First-principles data

With TPSSh, we obtain for arsenic substituting for selenium (As_Se) (site 2 of 3) in magnesium cadmium selenide (Mg2CdSe3) (Cc, no. 9) (on 1 of 18 sublattice sites) a calculated width of the largest electronic gap close to EF of 1.378 eV, a calculated energy of the lowest unoccupied state relative to the highest occupied state of 0.913 eV, a total spin magnetic moment of the cell of 1 μ_B and a largest single-site spin moment (m_max) of 0.312 μ_B.
Calculations on the (1 0 0) facet of intermetallic Hf2Rh2In (P4/mbm, no. 127) (7.5 Å thick film) with SevenNet-l3i5 (machine-learned potential) yield a surface energy γ of 1.26 J m⁻².
With DFT-PBEsol, we obtain for Ni4ZnAl3 (P4/mmm) a lowest optical-branch frequency at the BZ center (negative for an imaginary mode) of 114.0 1/cm.
Calculations on intermetallic Ta2WMn (Pmma, no. 51) with DFT-PBEsol yield a V/N of 15.3 Å³ per atom.
With PET-OMat-S (machine-learned potential), we obtain for intermetallic MoCu2Ru2Ni3 (Pmm2, no. 25) a bulk modulus B0 of 205 GPa.
With DFT-HSE06, we obtain for Ga substituting for Ge (site 3 of 4) in Ge7Si3 (I-4m2) (1 in 21) a calculated energy of the lowest unoccupied state relative to the highest occupied state of 0.000 eV.
With DFT (LDA), we obtain for aluminum substituting for silicon (Al_Si) (site 2 of 2) in Y2Mg3Si3N8 (Pm, no. 6) (on 1 of 6 sublattice sites) a total spin magnetic moment of the cell of 0.996 μ_B and a largest single-site spin moment (m_max) of 0.346 μ_B.
Calculations on a neutral Cu vacancy (site 1 of 2) in Pt7Cu4 (P-1) (33-atom cell) with DFT-r2SCAN yield an average outward relaxation of the first-neighbor shell around the defect of -0.021 Å and a maximum atomic displacement in the host lattice of 0.047 Å.
With PET-OMAD-S (machine-learned potential), we obtain for the (0 0 1) facet of intermetallic Ta2W3 (P4/mmm, no. 123) (8.0 Å thick film) a surface energy γ of 4.38 J m⁻².
Calculations on the (11-20) facet of intermetallic Ru2Co (P-6m2, no. 187) (5.3 Å thick film) with BLYP (remark: doubtful: it includes the strain energy of another functional's geometry) yield a surface energy γ of 2.36 J m⁻².
With DFT-r2SCAN, we obtain for the (110) surface of RhPdAgIn (F-43m) (4.5 Å film) a mean distance to the closest neighbouring atom of 2.710 Å, a vertical distance between the film's topmost and bottommost nuclei of 2.723 Å and a shortest interatomic distance d_min of 2.688 Å.
Calculations on a neutral palladium vacancy (V_Pd) in intermetallic Y2PdAg (P4/mmm, no. 123) (supercell of 32 atoms) with HISS yield an average DOS within approximately ±0.4 eV of the Fermi level of 0.577 states/eV per atom.
Calculations on TlLi2AsS4 (I-42m, no. 121) with DFT-r2SCAN yield a formation energy per atom of -0.78 eV/atom.
With DFT-HSE06, we obtain for gallium substituting for indium (Ga_In) in intermetallic YScInAl (P4mm, no. 99) (on 1 of 8 sublattice sites) a substitution energy of -0.14 eV.
With DFT-HSE06, we obtain for YInO3 (P63cm) (remark: doubtful: it includes the strain energy of another functional's geometry) a formation energy per atom of -2.69 eV/atom.
With r2SCAN+D3(BJ), we obtain for aluminum substituting for zinc (Al_Zn) (site 2 of 2) in ZnSbN (Cm, no. 8) (on 1 of 10 sublattice sites) (remark: doubtful: the cell isn't fully relaxed) an average DOS within approximately ±0.4 eV of the Fermi level of 0.151 states/eV per atom.